* rhombohedral RbAmO₂F₂ (R-3m), (11-20) plane strained biaxially by +2.25%: DFT (PBEsol) (remark: doubtful) distance from Rb to its farthest first-shell neighbor 3.128 angstrom
* monoclinic ordered FeTe₀.₅Se₀.₅S (Pm), (100) plane strained biaxially by +3%: r2SCAN meta-GGA mean atomic volume 17 Å³ per atom
* hexagonal LaCuSe₂ (P6₃/mmc): r2SCAN meta-GGA theoretical min. direct gap 2.352 eV
* triclinic C₂H₇N₃O₂ (P-1), under 2 GPa: HSE06+D3 theoretical bandgap energy 5.1 eV
* cubic LiCu₃ (Pm-3m): r2SCAN meta-GGA D_calc 7.117 g cm⁻³, mean nearest-neighbour distance 2.535 angstrom, unit-cell parameter a 3.586 angstrom, average distance from the Li site to its 12 nearest neighbors 2.535 angstrom
* tetragonal LaPd₂Al₂ (P4/nmm), (001) plane strained biaxially by +0.5%: DFT (PBEsol) (remark: without LO-TO splitting) maximum zone-center phonon frequency (no LO-TO splitting) 307 cm⁻¹
* tetragonal ordered WRu₃Si₀.₅Ge₁.₅ (I4mm): r2SCAN meta-GGA density of states within about 0.4 eV of the Fermi energy 0.442 states/eV per atom
* Cd6SeTe5 (P3m1): r2SCAN meta-GGA mean atomic volume 34 Å³ per atom
* orthorhombic Lu₂ZnGe₂ (Immm), in the unit cell of Lu₂ZnSi₂: HSE12s+SOC theoretical bandgap energy 0.0 eV
* monoclinic Cu₂Te₂Se (C2/m): r2SCAN meta-GGA density of states within about 0.2 eV of the Fermi energy 0.529 states/eV per atom
* Nb2Sn3SSe9 (P3m1): r2SCAN meta-GGA density of states within about 0.4 eV of the Fermi energy 0.282 states/eV per atom
* trigonal Pr₂O₂S (P-3m1): HSEsol largest atomic spin magnetic moment 1.897 μ_B